{"compound": "α-quartz SiO2(0001) slab at a geminal hydroxyl coverage of 9.7 OH/nm²", "system": "etch step (*O)SiF3 + HCl(g) + NH3(g) → *OH + NH3(g) + SiClF3(g) (HCl breaking the last Si-O back bond, with NH3 as the proton's relay; once the site has reacted with 1 HF), 1.44 nm² surface cell", "method": "HSE06-D3(BJ)//r²SCAN+rVV10 with a CCSD(T) cluster correction", "remark": "not checked against measurements; a proton is already shared or passed in the adsorbed state", "total adsorption energy of the two co-adsorbed reactants (negative for exothermic adsorption) [eV]": -1.19}